Computed values

Crystal & Symmetry & System & Method & Remark & Surface energy σ [J/m2] \\
\hline
Cs2 H6 Na1 Sc1(110) & Fm-3m & 9.4 Å film & HSE06 & - & 0.29 \\
Ir2 Ti1(100) & Cmmm & 7.7 Å film & LDA & doubtful: it includes the strain energy of another functional's geometry & 3.44 \\
PtZnIn & F-43m & (110) surface, 10.9 Å film & r²SCAN & - & 1.00 \\
CrPd8 & I4/mmm & (100) surface, 12.3 Å film & r²SCAN & not the ground state & 1.84 \\